{"compound": "TiVO4", "space_group": "No. 10", "method": "r²SCAN+U", "mass density [g/cc]": 3.99, "E_hull (compound itself excluded from the hull) [meV/atom]": 27}
{"compound": "zinc antimonate", "space_group": "No. 136", "method": "r²SCAN", "mass density [g/cc]": 6.60, "E_hull (compound itself excluded from the hull) [meV/atom]": -117, "atomisation energy per atom [eV per atom]": 4.23, "observed": "density = 6.635 g/cm³ (ordoñezite)"}
{"compound": "Bi2CrSbS6", "space_group": "P21/m", "method": "r²SCAN+rVV10", "mass density [g/cc]": 5.52, "E_hull (compound itself excluded from the hull) [meV/atom]": 35, "atomisation energy per atom [eV per atom]": 3.56}
{"compound": "CsPbSn", "space_group": "I-42m", "method": "r²SCAN", "mass density [g/cc]": 5.25, "E_hull (compound itself excluded from the hull) [meV/atom]": 118, "atomisation energy per atom [eV per atom]": 2.45}
{"compound": "ZrNbMoS5", "space_group": "P1", "method": "r²SCAN+rVV10", "mass density [g/cc]": 4.86, "E_hull (compound itself excluded from the hull) [meV/atom]": 12, "density of states at the Fermi energy [per eV per atom]": 0.05}
{"compound": "post-aragonite CaCO3", "space_group": "Pmmn", "method": "r²SCAN", "mass density [g/cc]": 3.16, "E_hull (compound itself excluded from the hull) [meV/atom]": 139, "atomisation energy per atom [eV per atom]": 5.94, "observed": "CaCO3 (R-3c): cohesive energy = 2849.3 kJ/mol (298.15 K, enthalpy of atomisation at 298 K); CaCO3 (calcite, R-3c): density = 2.7 g/cm³"}
{"compound": "CaB2H8", "space_group": "Ccce", "method": "r²SCAN", "mass density [g/cc]": 1.29, "E_hull (compound itself excluded from the hull) [meV/atom]": 289, "atomisation energy per atom [eV per atom]": 3.12, "observed": "CaB2H8 (phase not stated): density = 1.069 g/cm³"}
{"compound": "alpha-quartz SiO2", "space_group": "P3221", "method": "r²SCAN", "mass density [g/cc]": 2.64, "E_hull (compound itself excluded from the hull) [meV/atom]": -429, "atomisation energy per atom [eV per atom]": 6.44, "observed": "density = 2.655 g/cm³ (quartz, given as specific gravity), cohesive energy = 1857 kJ/mol, or 6.416 eV per atom (α-quartz, 298 K, atomisation enthalpy at 25 °C)"}
{"compound": "WCuSi2", "space_group": "C2/m", "method": "r²SCAN", "mass density [g/cc]": 9.71, "E_hull (compound itself excluded from the hull) [meV/atom]": 32, "atomisation energy per atom [eV per atom]": 5.50, "density of states at the Fermi energy [per eV per atom]": 0.18}
{"compound": "Ta7BiP", "space_group": "No. 38", "method": "r²SCAN+rVV10", "mass density [g/cc]": 15.10, "E_hull (compound itself excluded from the hull) [meV/atom]": 320, "atomisation energy per atom [eV per atom]": 7.15, "density of states at the Fermi energy [per eV per atom]": 0.62}
{"compound": "FeHfZrS5", "space_group": "No. 129", "method": "r²SCAN+rVV10", "mass density [g/cc]": 5.21, "E_hull (compound itself excluded from the hull) [meV/atom]": 300, "atomisation energy per atom [eV per atom]": 5.31, "density of states at the Fermi energy [per eV per atom]": 0.33}
{"compound": "ZnBe5N4", "space_group": "No. 59", "method": "r²SCAN", "mass density [g/cc]": 3.53, "E_hull (compound itself excluded from the hull) [meV/atom]": 215, "atomisation energy per atom [eV per atom]": 4.77}
{"compound": "MnSi2B2O8", "space_group": "P-1", "method": "r²SCAN+U", "mass density [g/cc]": 3.35, "E_hull (compound itself excluded from the hull) [meV/atom]": 22}
{"compound": "V2FeRuAs2", "space_group": "No. 11", "system": "nonmagnetic calculation", "method": "r²SCAN", "mass density [g/cc]": 8.48, "atomisation energy per atom [eV per atom]": 4.61, "density of states at the Fermi energy [per eV per atom]": 0.538}
{"compound": "Mn3Fe5B4", "space_group": "No. 65", "method": "r²SCAN", "mass density [g/cc]": 7.23, "E_hull (compound itself excluded from the hull) [meV/atom]": 61, "atomisation energy per atom [eV per atom]": 5.05, "density of states at the Fermi energy [per eV per atom]": 0.54}
{"compound": "Sc2CSe", "space_group": "No. 166", "method": "r²SCAN", "mass density [g/cc]": 4.60, "E_hull (compound itself excluded from the hull) [meV/atom]": 7, "atomisation energy per atom [eV per atom]": 5.93, "density of states at the Fermi energy [per eV per atom]": 0.05}
{"compound": "KAl5P4Te2", "space_group": "I-4m2", "method": "r²SCAN", "mass density [g/cc]": 3.15, "atomisation energy per atom [eV per atom]": 3.85}
{"compound": "Sr2Cu3Co2N3", "space_group": "No. 129", "method": "r²SCAN", "mass density [g/cc]": 5.89, "E_hull (compound itself excluded from the hull) [meV/atom]": 206, "atomisation energy per atom [eV per atom]": 4.08, "density of states at the Fermi energy [per eV per atom]": 0.25}
{"compound": "TiInC", "space_group": "No. 156", "method": "r²SCAN", "mass density [g/cc]": 6.57, "E_hull (compound itself excluded from the hull) [meV/atom]": 380, "atomisation energy per atom [eV per atom]": 5.17, "density of states at the Fermi energy [per eV per atom]": 0.54}
{"compound": "Nb2Se5", "space_group": "No. 12", "method": "r²SCAN+rVV10", "mass density [g/cc]": 6.02, "E_hull (compound itself excluded from the hull) [meV/atom]": 11, "atomisation energy per atom [eV per atom]": 4.74, "density of states at the Fermi energy [per eV per atom]": 0.21}
{"compound": "ZrSn2O4", "space_group": "No. 123", "method": "r²SCAN+rVV10", "mass density [g/cc]": 5.09, "E_hull (compound itself excluded from the hull) [meV/atom]": 118, "atomisation energy per atom [eV per atom]": 5.82}
{"compound": "Nb2S5", "space_group": "C2/m", "method": "r²SCAN+rVV10", "mass density [g/cc]": 4.07, "E_hull (compound itself excluded from the hull) [meV/atom]": 25, "atomisation energy per atom [eV per atom]": 5.19, "density of states at the Fermi energy [per eV per atom]": 0.23}
{"compound": "Hf2NbFe", "space_group": "No. 129", "method": "r²SCAN", "mass density [g/cc]": 11.49, "E_hull (compound itself excluded from the hull) [meV/atom]": 113, "atomisation energy per atom [eV per atom]": 5.94, "density of states at the Fermi energy [per eV per atom]": 0.88}
{"compound": "Sc3AsO6", "space_group": "No. 2", "method": "r²SCAN+rVV10", "mass density [g/cc]": 4.20, "E_hull (compound itself excluded from the hull) [meV/atom]": 13, "atomisation energy per atom [eV per atom]": 6.53}
{"compound": "Mn3FeNi4", "space_group": "No. 139", "method": "r²SCAN", "mass density [g/cc]": 7.77, "E_hull (compound itself excluded from the hull) [meV/atom]": 45, "atomisation energy per atom [eV per atom]": 4.32, "density of states at the Fermi energy [per eV per atom]": 0.63}
{"compound": "IrMo3Te5", "space_group": "No. 2", "system": "nonmagnetic calculation", "method": "r²SCAN+rVV10", "mass density [g/cc]": 7.55, "atomisation energy per atom [eV per atom]": 4.52, "density of states at the Fermi energy [per eV per atom]": 0.258}
{"compound": "Zr2TiAs4", "space_group": "R-3m", "system": "no spin", "method": "r²SCAN+rVV10", "mass density [g/cc]": 6.01, "atomisation energy per atom [eV per atom]": 5.03, "density of states at the Fermi energy [per eV per atom]": 0.235}
{"compound": "NbMoSn2", "space_group": "No. 13", "method": "r²SCAN", "mass density [g/cc]": 8.42, "E_hull (compound itself excluded from the hull) [meV/atom]": 77, "atomisation energy per atom [eV per atom]": 4.66, "density of states at the Fermi energy [per eV per atom]": 0.44}
{"compound": "Ge2SiS6", "space_group": "No. 33", "method": "r²SCAN+rVV10", "mass density [g/cc]": 2.99, "E_hull (compound itself excluded from the hull) [meV/atom]": 24, "atomisation energy per atom [eV per atom]": 3.98}
{"compound": "AlHfBO5", "space_group": "No. 2", "method": "r²SCAN", "mass density [g/cc]": 6.36, "E_hull (compound itself excluded from the hull) [meV/atom]": 57, "atomisation energy per atom [eV per atom]": 7.01}
{"compound": "Ba2ZnZrS5", "space_group": "No. 36", "method": "r²SCAN", "mass density [g/cc]": 4.33, "E_hull (compound itself excluded from the hull) [meV/atom]": 25, "atomisation energy per atom [eV per atom]": 4.82}
{"compound": "Nb2MnB2", "space_group": "No. 127", "method": "PBEsol", "mass density [g/cc]": 7.90, "density of states at the Fermi energy [per eV per atom]": 0.52}